Computed values

crystal	space group	method	result
DyCuPb	P63mc, No. 186	DFT (r2SCAN)	unscreened plasma frequency 2.02 eV; root-mean-square Fermi velocity 5.41 ×10⁵ m/s; product of resistivity and mean free path 72.9 ×10⁻¹⁶ Ω m²; lowest Drude plasma frequency 1.36 eV; highest plasma frequency ωp in any direction 2.28 eV; ρλ along the most favorable axis 59.7 ×10⁻¹⁶ Ω m²
SrBi5O9	P1, No. 1	r2SCAN+rVV10	mh at 14° to the (100) plane normal 3.0 m_0; mh* (36° from b) 11 m_0; hole mass 33° off the ab-plane normal 27 m_0